| formula | system | method | remark | result |
|---|---|---|---|---|
| HF(a) → F(a) + H(a) dissociation step on the Si-terminated NbSi2(10-12) facet | - | r2SCAN+rVV10//rev-vdW-DF2 | not checked against measurements | reaction energy (each species adsorbed separately) -1.71 eV |
| decomposition of adsorbed Al(N(CH3)2)3Cl to adsorbed Al(N(CH3)2)2Cl and adsorbed N(CH3)2 on Al3Ti(110) with Al termination | - | r2SCAN+rVV10//rev-vdW-DF2 | this method puts whole depositions too far uphill | reaction energy (each species adsorbed separately) -0.99 eV |
| splitting of surface-bound SiH3Cl into surface-bound SiH3 and one chlorine adatom on the nickel/silicon-terminated (010) face of NiSi (b the shortest axis, c the longest) | - | rev-vdW-DF2 | not checked against measurements; a pose with a barely broken bond is lower | reaction energy (each species adsorbed separately) -0.50 eV |
| BHBr(ads) → BBr(ads) + H(ads) on the Mo(110) surface | - | rev-vdW-DF2 | not checked against measurements | reaction energy (each species adsorbed separately) -0.06 eV |
| Si(100)-2×1 fully covered by H–Si–Si–OH dimers with the same orientation along the row | reaction O-H* + HfCl4 → O-HfCl3* + HCl, in-plane cell area 1.18 nm² | rev-vdW-DF2//r2SCAN+rVV10 | not checked against measurements | reaction energy (from the separated reactants to the adsorbed products) -0.57 eV; reaction energy (from the separated reactants to the separated products) -0.44 eV; desorption energy of the gaseous product 0.13 eV |
| Ru(0001)-(2×2)-O (0.25 ML, hcp sites) | reaction BuSH → SBu* + H* (by S-H scission, with the H going to the surface's O; BuSH = butanethiol), in-plane cell area 1.01 nm² | r2SCAN+rVV10 | not checked against measurements | reaction energy (from the separated reactants to the adsorbed products, with the surface annealed) -2.24 eV |
| CH3Cl(ads) → CH3(ads) + Cl(ads) on the Rh(211) surface | - | RPBE//rev-vdW-DF2 | not checked against measurements | reaction energy (each species adsorbed separately) -1.51 eV |
| the reaction CNH* → CN* + H* on Si-terminated C49-TiSi2(021) (axes a < c < b) | - | optB88-vdW//rev-vdW-DF2 | not checked against measurements | reaction energy (each species adsorbed separately) -0.05 eV |
| amorphous SiO2 film surface with an areal OH density of 4.1/nm² | reaction AlMe2(OiPr) → AlC4H10O* + CH3* (AlMe2(OiPr) = isopropoxodimethylaluminium), in-plane cell area 1.45 nm² | HSE06-D3(BJ)//r2SCAN+rVV10 | not checked against measurements; one patch of a glass that a learned potential made; the slab has a lower form | reaction energy (from the separated reactants to the adsorbed products) -2.19 eV |
| otherwise H-covered Ge(001)-2×1, strained by −1.5% in its plane | reaction Cl* + H* → HCl(g) (recombinative desorption; both atoms leave one Ge atom) with both atoms from the first of two neighbouring top atoms that aren't dimerised (GeH-Cl and GeH-H), 2.48 nm² cell | RPBE//r2SCAN+rVV10 | not checked against measurements | reaction energy (to the separated products) 0.80 eV; reaction energy (to the adsorbed products, before desorption) 0.76 eV; desorption energy of the gaseous product 0.04 eV |
| amorphous TiO2 with 4.1 OH per nm² | reaction O-H* + Hf(MeCp)2Me(OMe) → O-Hf(MeCp)2(OMe)* + CH4 (Hf(MeCp)2Me(OMe) = methoxo(methyl)bis(methylcyclopentadienyl)hafnium), 1.46 nm² cell | ωB97M-V//r2SCAN+rVV10 | not checked against measurements; one patch of a glass that a learned potential made | reaction energy (from the separated reactants to the adsorbed products) -3.30 eV; reaction energy (from the separated reactants to the separated products) -2.97 eV; desorption energy of the gaseous product 0.33 eV |
| TiN (100), bare | reaction RuCp2 → C10H9Ru* + H* (by C-H scission, with the H going to the surface's N; RuCp2 = bis(cyclopentadienyl)ruthenium) at a full inhibitor layer of butanal (bound by butanal → C4H7O* + ½ H2; 5.6 per nm²), less one molecule per cell,, in-plane cell area 1.78 nm² | r2SCAN+rVV10 | not checked against measurements; a spectator ligand has slipped on or left its metal | reaction energy (from the separated reactants to the adsorbed products) 2.84 eV |